Simulation summary

- C6Cl2N2S4 (P2_1/c): LDA theoretical direct band gap 0.850 eV
- Cs4Ca4AsPSb2 (Aem2), at 1.5 GPa: PBE0 theoretical direct band gap 3.157 eV
- Ba2TlSbO6 (Fm-3m), (001) biaxial strain, ε = -3%: HSE theoretical direct band gap 1.458 eV, strain energy 24.00 meV atom⁻¹, average in-plane stress (tensile positive) -9.143 GPa
- iodine pentafluoride (Cmc2_1), (001) biaxial strain, ε = +2%: DD-r2SCANH theoretical direct band gap 9.693 eV
- monoclinic ferrocene (C10H10Fe): HSE06+D3 theoretical direct band gap 4.799 eV
- In6WO12 (R-3): HSE theoretical direct band gap 3.702 eV
- CdHg2S2Se (R3m): HSE12s theoretical direct band gap 0.728 eV
- monoclinic gallium(III) selenide: HSE theoretical direct band gap 2.121 eV [measured: band gap 1.98 eV (β, 300 K, electrical)]
- SrP2PtO6 (R-3), with the lattice vectors of SrB2PtO6: r²SCAN theoretical direct band gap 1.788 eV
- C2H4P4 (Cc), at 3 GPa: MGGAC theoretical direct band gap 1.789 eV
- tin dioxide (Fd-3m): HSE06@PBE theoretical direct band gap 3.649 eV [measured: SnO2 (P42/mnm): band gap 3.6 eV (bulk)]
- ZnPb3O4 (Amm2): evGW0@r2SCAN theoretical direct band gap 1.135 eV, 50th-percentile optical transition energy 5.414 eV
- NaAuC2 (P4/mmm), (001) biaxial strain, ε = -1%: LDA theoretical direct band gap 1.357 eV
- ScAl3BN5 (Cm): HSE theoretical direct band gap 3.750 eV
- Sr4ZnCdSi4O2S12 (P-4): r2SCAN+rVV10 theoretical direct band gap 3.852 eV
- MgCdZnHgTe4 (Pmm2), +2% [010] uniaxial strain: optB86b-vdW theoretical direct band gap 0.542 eV
- Pb3SeTe2 (P-3m1): GW (G₀W₀@HSE06) theoretical direct band gap 1.226 eV
- sulfur (P2_1/c), at 3 GPa: vdW-DF-C09 theoretical direct band gap 1.928 eV
- CaPb2S3 (I4/mmm): LDA theoretical direct band gap 0.984 eV
- Pb3GeTeSSe2 (C2/m): GGA-PBEsol theoretical direct band gap 0.244 eV
- ReMoVSe5Te (Cm), shear strain of +1.8% between the [010] and [100] directions: r2SCAN+D3(BJ) theoretical direct band gap 0.934 eV
- Zn2Si2P3Sb (C2), with the lattice vectors of Zn2Si2P3As: GGA-PBEsol theoretical direct band gap 0.622 eV
- Pb4CdS3Se2 (R3m): HSE theoretical direct band gap 0.986 eV
- PbCl2F (I4/mmm): B1WC theoretical direct band gap 2.340 eV
- Pb4GeS5 (I4): mTASK theoretical direct band gap 1.659 eV
- BaSrY2O5 (P-1): HSEsol theoretical direct band gap 4.638 eV
- SrZrTeO6 (P312): GGA-PBEsol theoretical direct band gap 2.767 eV
- Cu2HgZrS2Te2 (C2), -1.5% [001] uniaxial strain: HSE theoretical direct band gap 1.161 eV, strain energy 0.270 meV atom⁻¹, longitudinal stress in uniaxial tension (+) or compression (−) -0.411 GPa
- Sn3HfSSe7 (Cm): mBEEF theoretical direct band gap 0.726 eV
- oxammite (C2H10N2O5), +2.4% biaxial strain parallel to (100), zero out-of-plane strain: HSE06+D3 theoretical direct band gap 5.152 eV, strain energy 1.407 meV atom⁻¹, average in-plane stress (tensile positive) 1.704 GPa
- Cu2SnSe2Te (Imm2): HSE (remark: doubtful) theoretical direct band gap 0.532 eV
- modified spinel magnesium orthosilicate, at 5 GPa: r2SCANh theoretical direct band gap 6.685 eV, 50th-percentile optical transition energy 14.80 eV [measured: Mg2SiO4 (forsterite, Pnma) at ambient pressure: band gap 8.8 eV (298 K, approximate value)]